Computed values

## CrPd2Se6 (C2/m, no. 12)
r2SCAN+rVV10 results
remark: elastically unstable
elastic constant (C44): 25.4 GPa
elastic constant (C55): 11.4 GPa
elastic constant (C66): -4.9 GPa
elastic constant (C15): 1.4 GPa
elastic constant (C25): -20.6 GPa
elastic constant (C35): -10.8 GPa